Nb₃V (Cmcm, no. 63) | DFT-r2SCAN | worst-axis resistivity scaling figure of merit ρ_0 × λ 12.8 ×10⁻¹⁶ Ω m²
Ra₃In₂Bi₄ (C2/m, no. 12) | r2SCAN+rVV10 | CIE 1976 lightness 71 | a* -1 | b* (CIELAB color) -2 | CIE 1976 a,b chroma 2
AgVF₅ (C2/c, no. 15) | r2SCAN+U | electron density-of-states effective mass 17 m_0 | effective density of states for electrons at T = 300 K 1.8e+21 per cm³ | gap to the next-higher conduction band in the same spin channel 0.25 eV | hole effective mass 3.2 m_0 | density-of-states mass m_d* for holes 6.2 m_0 | valence band effective density of states N_v at 300 K 3.9e+20 per cm³
C12H13F3N2O5 (P1) | r2SCAN+rVV10 | ΔE_hull 242 meV atom⁻¹ | cohesive energy 4.83 eV/atom | mass density 1.70 g/cm3